DFT results

Task: estimate the r²SCAN result for Hg₄CdS₃Se₂ in R3m.
Answer: density of states within about 0.2 eV of the Fermi energy 0.374 states/eV per atom

Q: What does DFT-LDA give for LiNbCoAl in P4̄3m (remark: doubtful: it includes the strain energy of another functional's geometry)?
A: The formation energy is -0.20 eV atom⁻¹.

Task: estimate the HSE result for SrMg₄Ag₅ in P4/mmm.
Answer: formation energy -0.18 eV atom⁻¹

Task: estimate the GGA-PBEsol result for LiGaCl₃Br in P1.
Answer: density 2.564 g/cm3 and ⟨d_NN⟩ (Li site, 4-fold coordination) 2.416 Å

Task: estimate the HSE result for La₂VNiO₆ in R3̄ (biaxial ε_∥ = -0.5%, (0001) plane) (remark: not the ground state).
Answer: highest spin magnetic moment among all atomic sites 1.690 μB

Task: estimate the r²SCAN result for HfZr₅C₆ in C2/m (biaxial ε_∥ = +2.25%, (100) plane).
Answer: lattice parameter along the a axis 17.13 Å, lattice parameter b 3.399 Å, lattice parameter c 5.885 Å, density 7.293 g/cm3, nearest-neighbor distance averaged over all atoms 2.368 Å and shortest C nearest-neighbour distance 2.359 Å

Task: estimate the HSE result for Ca₄Mn₄P₄CN₃ in I4mm.
Answer: density of states within about 0.4 eV of the Fermi energy 0.238 states/eV per atom, degree of spin polarisation around E_F -19.78 % and highest spin magnetic moment among all atomic sites 2.609 μB

Q: What does r²SCAN give for La2Te2HF in P-6m2 (remark: doubtful: two programs disagree under PBEsol)?
A: The hole conductivity effective mass (directional harmonic mean) is 0.652 mₑ.

Q: What does DFT-LDA give for PtSiGe in P4₂/mmc (remark: doubtful: it includes the strain energy of another functional's geometry)?
A: The ΔE vs. P4/nmm order is 45.47 meV/atom.

Q: What does PBEsol+DMFT give for Ni₄ZnGaN₂ in P6̄m2?
A: The long-time d-shell moment in the paramagnet (maximum over sites) is 0.171 μB, the largest instantaneous d-shell moment m_inst is 1.120 μB and the effective mass enhancement is 1.378.

Task: estimate the r2SCAN+rVV10 result for PdNiGe in P4/nmm.
Answer: density of states within about 0.2 eV of the Fermi energy 0.158 states/eV per atom

Task: estimate the HSE12s result for ZrPt5Co2 in I4/mmm (spins alternating (100) planes) (remark: doubtful: it includes the strain energy of another functional's geometry).
Answer: energy relative to the ferromagnetically initialized state 15.41 meV per Co atom

Task: estimate the EAM (force field) result for Ni₃PtAu₂Cu₉ in Cm (remark: without LO-TO splitting).
Answer: highest optical phonon frequency at Γ 260 cm-1

Q: What does rVV10 give for C26H8Br2F14N2O4 in P-1?
A: The calculated lowest direct bandgap is 1.738 eV.

Q: What does DFT-LDA give for Ni₆SiGe in P4/mmm?
A: The cell volume per atom is 10.4 Å³ per atom.

Task: estimate the r²SCAN result for Zr₂MnSi₂ in C2/m.
Answer: formation energy -0.74 eV atom⁻¹